First-principles data

Formula & Symmetry & Case & Theory & Remark & Result \\
\hline
LiSrP & R-3m & - & r²SCAN & - & hole mass (harmonic mean over directions) 0.830 m_e \\
Ti₂InAl & I4̄m2 & - & rev-vdW-DF2 & - & formation energy -0.22 eV per atom \\
OsP₂ & Pnnm & same cell size and shape as OsAs₂ & mTASK & - & calculated smallest direct gap 1.222 eV \\
NiPSe₃ & C2/m & +1.2% (001) biaxial strain & rVV10 & not the ground state & lowest optical phonon at the zone centre (negative if imaginary) 67.57 cm⁻¹ \\
Cd2OS & P3m1 & at 1 GPa & SevenNet-l3i5 (machine-learned potential) & - & volume 21.0 Å³ per atom \\
BaSr2S3 & P-3m1 & - & HSE06 & - & calculated band gap 3.27 eV \\
Hg₂Tl₄ClF₃ & C222 & - & r²SCAN & - & hole mass (harmonic mean over directions) 2.024 m_e; highest zone-centre vibration of the computed cell 233.5 cm⁻¹ \\
YCuP₂ & I4̄m2 & - & GGA-PBEsol & - & density 5.228 g/cm³; mean distance to the nearest neighbour 2.414 Å; lattice constant a 3.836 Å; lattice constant c 9.257 Å; mean distance from the Cu site to its 4 nearest neighbours 2.262 Å \\
AgAlSnTe₃S & P1 & - & GGA-PBEsol & - & highest zone-centre vibration of the computed cell 400.8 cm⁻¹; energy of mixing from AgAlSnTe4 and AgAlSnS4 in the I-4 structure 11.97 meV/atom; hole mass (harmonic mean over directions) 0.257 m_e \\
3R-NbSe₂ & - & +0.5% (0001) biaxial strain & HSE12s & - & density of states within about 0.2 eV of the Fermi level 0.786 states/eV per atom; mean Fermi velocity 2.712 10⁵ m/s \\
NbAu & Cmme & - & SG4 & - & volume 17.1 Å³ per atom \\
YHfZr₂ & Cmmm & - & optB86b-vdW & - & formation energy 0.13 eV per atom \\